Computed values

With transition-state theory on r²SCAN+rVV10, we obtain for the reaction O-H* + B2H6 → O-BH2* + BH3* + H2 (with further changes of bonds) on methylated amorphous SiO2 with 2.8 Si-CH3/nm² and 1.4 OH/nm² (model of SiOCH) (1.45 nm² cell, gas at 10 Pa) (remark: this method missed its lab check on sticking probabilities; one patch of a glass that a learned potential made; other bonds change too; the slab may have a lower form) a base-10 logarithm of the per-site net rate in s⁻¹ at 150 °C, assuming no competing reactions of -7.7, a base-10 logarithm of the per-site net rate in s⁻¹ at 250 °C, assuming no competing reactions of -6.0, a base-10 logarithm of the per-site net rate in s⁻¹ at 350 °C, assuming no competing reactions of -4.8 and a base-10 logarithm of the per-site net rate in s⁻¹ at 450 °C, assuming no competing reactions of -3.9. With transition-state theory on HSE06-D3(BJ)//r²SCAN+rVV10, we obtain for the reaction [C2H3O2]* + Hf(MeCp)2Me2 → Me* + [C2H3O2]Hf(MeCp)2Me (Hf(MeCp)2Me2 = dimethylbis(methylcyclopentadienyl)hafnium) at a full inhibitor layer of acetic acid (bound by AcOH + NH2* → C2H3O2* + NH3; 4.3 per nm²) on amorphous Si3N4 film surface with NH2 and NH site densities of 4.3 and 4.3 nm⁻², respectively (1.16 nm² cell, gas at 10 Pa) (remark: not checked against measurements; an unconfirmed saddle; its edge-sharing tetrahedra may be unusually reactive; one patch of a glass that a learned potential made; the slab has a lower form; with estimated vibrations) a base-10 logarithm of the per-site net rate in s⁻¹ at 150 °C, assuming no competing reactions of -23.4, a base-10 logarithm of the per-site net rate in s⁻¹ at 250 °C, assuming no competing reactions of -19.5 and a base-10 logarithm of the per-site net rate in s⁻¹ at 350 °C, assuming no competing reactions of -16.9. With transition-state theory on rev-vdW-DF2//r²SCAN+rVV10, we obtain for the reaction Ru(dmpd)2 → C14H21Ru* + H* (by C-H scission; Ru(dmpd)2 = bis(2,4-dimethylpentadienyl)ruthenium) at a full inhibitor layer of acetylacetone (enol) (bound by Hacac → C5H7O2* + ½ H2; 2.5 per nm²) on bare Ru(0001) (1.57 nm² cell, gas at 10 Pa) (remark: not checked against measurements; an unconfirmed saddle; assumes that the H is carried off; the inhibitors move aside, over an unknown barrier; with estimated vibrations) a base-10 logarithm of the per-site net rate in s⁻¹ at 150 °C, assuming no competing reactions of -6.6, a base-10 logarithm of the per-site net rate in s⁻¹ at 250 °C, assuming no competing reactions of -5.9 and a base-10 logarithm of the per-site net rate in s⁻¹ at 350 °C, assuming no competing reactions of -5.4. With transition-state theory on optB88-vdW//r²SCAN+rVV10, we obtain for the reaction Hf(NEtMe)4 → Hf(NEtMe)3* + NEtMe* (Hf(NEtMe)4 = tetrakis(ethylmethylamido)hafnium) at a full inhibitor layer of acetylacetone (enol) (bound by Hacac → C5H7O2* + ½ H2; 2.7 per nm²) on pristine W(110) (1.48 nm² cell, gas at 10 Pa) (remark: not checked against measurements; from a constrained structure, not a true saddle; the final products' energy is unknown; with estimated vibrations) a base-10 logarithm of the per-site net rate in s⁻¹ at 150 °C, assuming no competing reactions of -69.9, a base-10 logarithm of the per-site net rate in s⁻¹ at 250 °C, assuming no competing reactions of -57.9 and a base-10 logarithm of the per-site net rate in s⁻¹ at 350 °C, assuming no competing reactions of -49.7.